First-principles data

scalar-relativistic CCSD(T) predicts that the H + Ir system (two neutral atoms in free space) (lowest electronic state found, spin-unrestricted) (remark: unlike r2SCAN's) has an excess of α over β electrons at an interatomic distance of 0.6 Å of 2, an excess of α over β electrons at an interatomic distance of 0.7 Å of 2 and an excess of α over β electrons at an interatomic distance of 0.8 Å of 2.
scalar-relativistic r2SCAN gives the P + Ba system (two neutral atoms in free space) (lowest electronic state found, spin-unrestricted) an excess of α over β electrons at an interatomic distance of 2.4 Å of 1.
scalar-relativistic LDA predicts that the C + Ti system (two neutral atoms in free space) (lowest electronic state found, spin-unrestricted) (remark: unlike r2SCAN's) has an excess of α over β electrons at an interatomic distance of 0.4 Å of 2, an excess of α over β electrons at an interatomic distance of 0.45 Å of 2, an excess of α over β electrons at an interatomic distance of 0.5 Å of 2 and an excess of α over β electrons at an interatomic distance of 0.9 Å of 0.00.
scalar-relativistic MP2 gives the Mn + Rh system (two neutral atoms in free space) (lowest electronic state found, spin-unrestricted) (remark: less sure, as one determinant describes the pair poorly; unlike r2SCAN's) an excess of α over β electrons at an interatomic distance of 1.5 Å of 0.00.
scalar-relativistic r2SCAN gives the Ni + In system (two neutral atoms in free space) (lowest electronic state found, spin-unrestricted) an excess of α over β electrons at an interatomic distance of 0.3 Å of 1, an excess of α over β electrons at an interatomic distance of 0.35 Å of 3, an excess of α over β electrons at an interatomic distance of 0.4 Å of 1, an excess of α over β electrons at an interatomic distance of 0.45 Å of 3, an excess of α over β electrons at an interatomic distance of 0.5 Å of 3 and an excess of α over β electrons at an interatomic distance of 0.6 Å of 1.
scalar-relativistic LDA predicts that the Fe + Ir system (two neutral atoms in free space) (lowest electronic state found, spin-unrestricted) (remark: unlike r2SCAN's) has an excess of α over β electrons at an interatomic distance of 1 Å of 1 and an excess of α over β electrons at an interatomic distance of 1.5 Å of 1.
scalar-relativistic r2SCAN gives the Sc + Au system (two neutral atoms in free space) (lowest electronic state found, spin-unrestricted) an excess of α over β electrons at an interatomic distance of 0.7 Å of 2, an excess of α over β electrons at an interatomic distance of 0.8 Å of 2, an excess of α over β electrons at an interatomic distance of 0.9 Å of 2, an excess of α over β electrons at an interatomic distance of 1 Å of 2, an excess of α over β electrons at an interatomic distance of 1.1 Å of 2 and an excess of α over β electrons at an interatomic distance of 1.2 Å of 2.
scalar-relativistic Hartree-Fock predicts that the Tc + Bi system (two neutral atoms in free space) (lowest electronic state found, spin-unrestricted) (remark: unlike r2SCAN's) has an excess of α over β electrons at an interatomic distance of 2 Å of 4.
scalar-relativistic r2SCAN predicts that the Ge + I system (two neutral atoms in free space) (lowest electronic state found, spin-unrestricted) has an excess of α over β electrons at an interatomic distance of 1.3 Å of 1, an excess of α over β electrons at an interatomic distance of 1.4 Å of 1, an excess of α over β electrons at an interatomic distance of 1.5 Å of 1, an excess of α over β electrons at an interatomic distance of 1.6 Å of 1, an excess of α over β electrons at an interatomic distance of 1.8 Å of 1 and an excess of α over β electrons at an interatomic distance of 2 Å of 1.
scalar-relativistic r2SCAN predicts that an isolated pair of neutral Cl and Ti atoms (lowest electronic state found, spin-unrestricted) has an excess of α over β electrons at an interatomic distance of 1.3 Å of 1, an excess of α over β electrons at an interatomic distance of 1.4 Å of 1, an excess of α over β electrons at an interatomic distance of 1.5 Å of 1, an excess of α over β electrons at an interatomic distance of 1.6 Å of 1, an excess of α over β electrons at an interatomic distance of 1.8 Å of 3 and an excess of α over β electrons at an interatomic distance of 2 Å of 3.
scalar-relativistic r2SCAN predicts that the S + Tl system (two neutral atoms in free space) (lowest electronic state found, spin-unrestricted) has an excess of α over β electrons at an interatomic distance of 1.3 Å of 1, an excess of α over β electrons at an interatomic distance of 1.4 Å of 1, an excess of α over β electrons at an interatomic distance of 1.5 Å of 1, an excess of α over β electrons at an interatomic distance of 1.6 Å of 1, an excess of α over β electrons at an interatomic distance of 1.8 Å of 1 and an excess of α over β electrons at an interatomic distance of 2 Å of 1.
scalar-relativistic r2SCAN predicts that the H + Y system (two neutral atoms in free space) (lowest electronic state found, spin-unrestricted) has an excess of α over β electrons at an interatomic distance of 0.8 Å of 0.00, an excess of α over β electrons at an interatomic distance of 0.9 Å of 0.00, an excess of α over β electrons at an interatomic distance of 1 Å of 0.00, an excess of α over β electrons at an interatomic distance of 1.1 Å of 0.00, an excess of α over β electrons at an interatomic distance of 1.2 Å of 0.00 and an excess of α over β electrons at an interatomic distance of 1.3 Å of 0.00.
scalar-relativistic MP2 predicts that the V + Pb system (two neutral atoms in free space) (lowest electronic state found, spin-unrestricted) (remark: unlike r2SCAN's) has an excess of α over β electrons at an interatomic distance of 2 Å of 1, an excess of α over β electrons at an interatomic distance of 2.2 Å of 7 and an excess of α over β electrons at an interatomic distance of 2.4 Å of 7.
scalar-relativistic ωB97M-V predicts that an isolated pair of neutral H and Ru atoms (lowest electronic state found, spin-unrestricted) (remark: unlike r2SCAN's) has an excess of α over β electrons at an interatomic distance of 0.25 Å of 1.
scalar-relativistic r2SCAN gives the B + C system (two neutral atoms in free space) (lowest electronic state found, spin-unrestricted) an excess of α over β electrons at an interatomic distance of 1.2 Å of 3.
scalar-relativistic ωB97M-V predicts that an isolated pair of neutral Na and Br atoms (lowest electronic state found, spin-unrestricted) (remark: unlike r2SCAN's) has an excess of α over β electrons at an interatomic distance of 0.3 Å of 0.00.